| compound | symmetry | functional | result |
|---|---|---|---|
| Ba2Zn6Sn3 | P-62m | DFT (r2SCAN) | 5p-projected electron count per Ba site in the occupied bands 6.0; centre of gravity of the occupied Ba 5p states with respect to the Fermi energy -13.85 eV; 3d-projected electron count per Zn site in the occupied bands 10; centre of gravity of the occupied Zn 3d states with respect to the Fermi energy -7.51 eV; 5s-projected electron count per Sn site in the occupied bands 1.7; centre of gravity of the occupied Sn 5s states with respect to the Fermi energy -7.62 eV |
| ErIrSi | Pnma | DFT (r2SCAN) | 5d-projected electron count per Er site in the occupied bands 2.2; centre of gravity of the occupied Er 5d states with respect to the Fermi energy -2.99 eV; 5d-projected electron count per Ir site in the occupied bands 8.0; centre of gravity of the occupied Ir 5d states with respect to the Fermi energy -3.28 eV; 3p-projected electron count per Si site in the occupied bands 2.9; centre of gravity of the occupied Si 3p states with respect to the Fermi energy -3.80 eV |
| Bi₁₂NbO₂₀ | I23 | DFT (r2SCAN) | 6s-projected electron count per Bi site in the occupied bands 1.7; centre of gravity of the occupied Bi 6s states with respect to the Fermi energy -11.21 eV; 6p-projected electron count per Bi site in the occupied bands 1.4; centre of gravity of the occupied Bi 6p states with respect to the Fermi energy -6.24 eV; 4d-projected electron count per Nb site in the occupied bands 2.7; centre of gravity of the occupied Nb 4d states with respect to the Fermi energy -6.58 eV |
| HfPdAg | P4/nmm | DFT (r2SCAN) | 5d-projected electron count per Hf site in the occupied bands 2.9; centre of gravity of the occupied Hf 5d states with respect to the Fermi energy -2.74 eV; 4d-projected electron count per Pd site in the occupied bands 9.2; centre of gravity of the occupied Pd 4d states with respect to the Fermi energy -3.71 eV; 4d-projected electron count per Ag site in the occupied bands 9.7; centre of gravity of the occupied Ag 4d states with respect to the Fermi energy -5.53 eV |
| Ta₂VRh₅ | Pbam | DFT (r2SCAN) | 5d-projected electron count per Ta site in the occupied bands 3.8; centre of gravity of the occupied Ta 5d states with respect to the Fermi energy -3.39 eV; 3d-projected electron count per V site in the occupied bands 3.7; centre of gravity of the occupied V 3d states with respect to the Fermi energy -2.01 eV; 4d-projected electron count per Rh site in the occupied bands 8.2; centre of gravity of the occupied Rh 4d states with respect to the Fermi energy -3.22 eV |
| Hf₂AgZn | P4mm | DFT (r2SCAN) | 5d-projected electron count per Hf site in the occupied bands 3.2; centre of gravity of the occupied Hf 5d states with respect to the Fermi energy -1.75 eV; 4d-projected electron count per Ag site in the occupied bands 9.8; centre of gravity of the occupied Ag 4d states with respect to the Fermi energy -5.25 eV; 3d-projected electron count per Zn site in the occupied bands 10; centre of gravity of the occupied Zn 3d states with respect to the Fermi energy -7.53 eV |
| Ba₃SrMg₈ | P3m1 | DFT (r2SCAN) | 5p-projected electron count per Ba site in the occupied bands 6.0; centre of gravity of the occupied Ba 5p states with respect to the Fermi energy -14.18 eV |
| C₂₂H₁₈Cl₄O₄ | C2/m | r²SCAN+rVV10 | 2p-projected electron count per C site in the occupied bands 2.7; mean energy of the filled carbon 2p states measured from the valence band edge -5.53 eV; 1s-projected electron count per H site in the occupied bands 0.6; mean energy of the filled hydrogen 1s states measured from the valence band edge -5.69 eV; 2p-projected electron count per O site in the occupied bands 4.6; mean energy of the filled oxygen 2p states measured from the valence band edge -4.91 eV |